At the r²SCAN level, LuRuB<sub>2</sub> in Pnma shows an average Bader volume of Lu of 12.7 Å3, an average Bader volume of Ru of 16.6 Å3 and an average Bader volume of B of 9.1 Å3. According to r²SCAN, MgAgCd2 in Pmmn has a spectral width of the hyperbolic regime of 0.00 eV and an average imaginary part of the interband relative permittivity (800–2500 nm) of 22. According to r²SCAN shifted to the HSE06 gap, LuAM (LuAM) has a direct optical absorption onset E<sub>onset</sub> at 1 μm⁻¹ of 5.89 eV, a calculated blueshift of the absorption onset from the bandgap of 0.07 eV, a direct optical absorption onset E<sub>onset</sub> at 10 μm⁻¹ of 7.11 eV, an α<sub>dir</sub>(589 nm) of 0.00 per μm and a limiting efficiency of a 0.5-micrometre-thick solar cell based on the direct absorption spectrum of 0.0 %. At the r²SCAN level, Ca<sub>2</sub>Pt<sub>7</sub>AlSi<sub>3</sub> in I-4m2 shows a CIELAB lightness of 81, a CIE a* of -1, a CIELAB b* (+ yellow, − blue) of 4 and a CIELAB chroma C* of 4.